First-principles data

* rhombohedral ZnMgO2 [R-3m]: DFT (PBEsol) energy per atom referenced to the Cm structure -1.42 meV per atom
* wurtzite SiGe: DFT (PBEsol) energy per atom referenced to the Cm structure 16.94 meV per atom
* cubic SiSn [Fm-3m]: GFN1-xTB (tight binding) energy per atom referenced to the Cm structure 244.6 meV per atom
* 6H-silicon carbide: PET-MAD-S 1.6 (machine-learned potential) energy per atom referenced to the Cm structure -671.3 meV per atom
* ZnS [P63/mmc]: DFT (r2SCAN) energy per atom referenced to the Cm structure 338.8 meV per atom
* CuAu-I AlGaAs2: DFT-LDA energy per atom referenced to the Cm structure -6.17 meV per atom